Calculations on a neutral vacancy on the Mg sublattice (site 2 of 2) in Mg3Zn2O5 [#166] (relative to the pure elements, supercell of 40 atoms) with DFT-PBE (remark: doubtful: it includes the strain energy of another functional's geometry) yield a formation energy of 7.5 eV. With DFT-PBEsol, we obtain for a neutral C vacancy in Cs2PtC2 [P-3m1] (30-atom cell) a total magnetization of the cell of 1.999 Bohr magnetons and a highest spin moment of any atom of 0.506 Bohr magnetons. With DFT-r2SCAN, we obtain for the (110) BC8 Ge surface (d_slab = 9.8 Å, hydrogen termination) an electron affinity of 4.2 eV. With DFT-PBEsol, we obtain for LaAlGe [#109] (remark: doubtful) a DOS within ~0.2 eV of EF of 0.176 states/eV per atom. Calculations on the (11-20) InGaAlP3 surface [#156] (5.9-Å-thick slab) with PBE+D3 yield an ionization potential (IP) of 5.5 eV. With DFT-r2SCAN, we obtain for the (001) SnSi3 surface [#63] (d_slab = 6.0 Å, hydrogen termination) a slab thickness between the outermost non-H nuclei of 4.089 Å and a minimum pair distance r_min (H atoms omitted) of 2.342 Å. Calculations on 2H-ScCuO2 with DFT-PBEsol yield a cell parameter a of 3.203 Å, a unit cell dimension c of 11.28 Å, a volumetric mass density of 4.655 g cm⁻³, an average nearest-neighbor distance ⟨dNN⟩ of 1.885 Å and a shortest interatomic distance d_min of 1.811 Å. Experimentally, it has a = 3.223, c = 11.413 Å (delafossite, 2H). With DFT-PBEsol, we obtain for a Ga dopant on a Ni site (site 3 of 3) in Rb4Pd3Ni3S8 [#5] (1-in-6 replacement) (remark: doubtful: it includes the strain energy of another functional's geometry) a substitution energy E_sub of 0.8 eV. Calculations on BeCd2 [#15] with DFT-PBEsol yield an E_f of 0.2 eV per atom. With rev-vdW-DF2, we obtain for a 2D sheet of Pd2TeSe3 [#4] (2-layer stack) (remark: doubtful) an electron affinity of 4.4 eV. Calculations on Hf2CO [#166] with DFT-PBE yield a DOS within ~0.4 eV of EF of 0.275 states/eV per atom. Calculations on NiAg3Al6 [#164] with DFT-PBEsol yield a theoretical band gap of 0.0 eV.